Simulation summary

PBE run on HfZnO3 (R3c) finished: Debye characteristic temperature from elastic data = 459.7 K
PBEsol run on PbSi3CGe3 (R3m) (remark: doubtful: it includes the strain energy of another functional's geometry) finished: formation enthalpy = 0.38 eV/atom
PBE+D3(BJ) run on demicheleite-(Br) (BiSBr), ε_[001] = -1.2%, uniaxial finished: CBM effective mass = 0.39 m₀
PBE+U run on Ni2Cd4O7 (Cmce) finished: maximum local spin moment = 1.420 μB
r2SCAN run on ThZn2 (P6/mmm), on the lattice of ThNi2 finished: DOS near EF (about ±0.2 eV) = 0.987 states/eV per atom
optB88-vdW run on GaSe (C2/m) (remark: without LO-TO splitting) finished: maximum zone-center phonon frequency (no LO-TO splitting) = 289 cm⁻¹ [measured: GaSe (ε, P-6m2): highest zone-centre phonon 307.8 cm⁻¹ (single crystal, 298 K, A1', highest Raman-active mode, Raman scattering)]
PBE+D3(BJ) run on In8Se7S (P3m1), applied [11-20]–[0001] shear of +0.75% finished: CBM effective mass = 0.07 m₀
PET-OMAD-S (machine-learned potential) run on TiHfC2 (Cm) finished: lowest ω_opt(Γ) (< 0 if imaginary) = 143.2 cm⁻¹
PBEsol run on Mo3Ta3C4 (P3m1) (remark: doubtful: it includes the strain energy of another functional's geometry) finished: formation enthalpy = -0.34 eV/atom
PBEsol run on YLaO3 (P3m1) finished: ρ = 6.263 g cm⁻³, average distance from each atom to its closest neighbor = 2.308 Å, cell parameter a = 3.779 Å, length of lattice vector c = 5.912 Å, average of the 4 shortest interatomic distances from the Y site = 2.221 Å
SevenNet-0 (machine-learned potential) run on MoTiCN (Cm), under biaxial strain of -2.4% in the (001) plane finished: cell volume per atom = 10.7 Å^3/atom
RPBE run on Ni2CoFe (Pmm2) finished: total magnetic moment per atom = 1.43 μB per atom
PBEsol run on Pb2KCsI6 (P4/mmm) finished: CBM effective mass = 0.15 m₀
PBEsol run on PbNa (R-3m) finished: formation enthalpy = -0.08 eV/atom [measured: PbNa (I41/acd): formation enthalpy -45.9 kJ/mol, or -0.238 eV/atom (298 K)]
PBEsol run on VWNb2O8 (Pmmm) finished: cell parameter a = 2.880 Å, lattice constant b = 6.770 Å, length of lattice vector c = 6.861 Å, ρ = 6.809 g cm⁻³, average distance from each atom to its closest neighbor = 1.985 Å
GW (G0W0@PBE) run on rutile (TiO2), under biaxial strain of +1.5% in the (001) plane finished: theoretical band gap Eg = 3.31 eV [measured: unstrained TiO2 (rutile, P42/mnm): band gap 3.0 eV (direct)]
PET-OMat-S (machine-learned potential) run on BGeTe, sheet finished: mean in-plane stiffness (2D Young's modulus) = 99.75 N/m
PBE run on rock salt HfC (Fm-3m) finished: DOS near EF (about ±0.2 eV) = 0.136 states/eV per atom
PBEsol run on AlIn3P4 (Pmmm) finished: cell parameter a = 3.679 Å, lattice constant b = 3.836 Å, length of lattice vector c = 11.26 Å, ρ = 5.177 g cm⁻³, average distance from each atom to its closest neighbor = 2.681 Å
revPBE run on AgCd (P-6m2) finished: elastic stiffness coefficient c13 = 49.65 GPa, elastic stiffness coefficient c33 = 129.5 GPa, elastic stiffness coefficient c44 = 26.52 GPa, isotropic Poisson ratio (VRH) = 0.351, polycrystalline longitudinal sound velocity = 3.314 km s⁻¹, transverse acoustic velocity vT in polycrystalline form = 1.587 km s⁻¹
PET-OMat-S (machine-learned potential) run on SnZn2GeN4 (Pc) finished: cell volume per atom = 12.8 Å^3/atom
GW (G0W0@PBE) run on InScN2 (P4/mmm) finished: theoretical band gap Eg = 1.02 eV
PBE run on MnFeNi2 (Pmmm) finished: formation enthalpy = -0.01 eV/atom
RPBE run on TiHfSr2O6 (P4/mcc) (remark: doubtful: it includes the strain energy of another functional's geometry) finished: formation enthalpy = -3.02 eV/atom